DFT results

r2SCAN on HSE06 geometries gives a pair made of hydrogen at an interstitial site and substitutional boron on the aluminum site in 2H-aluminum nitride (net charge 0, electron spin 1/2, roughly Cs local symmetry) (remark: this charge is never the stable one) a net spin on all the Al atoms of 0.23 electrons, a net spin on all the B atoms of 0.50 electrons, a net spin on all the H atoms of 0.03 electrons and a net spin on all the N atoms of 0.25 electrons. r2SCAN on HSE06 geometries predicts that a pair made of substitutional lanthanum on the aluminum site and substitutional carbon on the oxygen site in alpha-aluminum oxide (+1 charge state, S = 1/2, symmetry close to C1) (remark: this charge is never the stable one) has a net spin on all the Al atoms of 0.10 electrons, a net spin on all the C atoms of 0.59 electrons, a net spin on all the La atoms of 0.01 electrons and a net spin on all the O atoms of 0.29 electrons.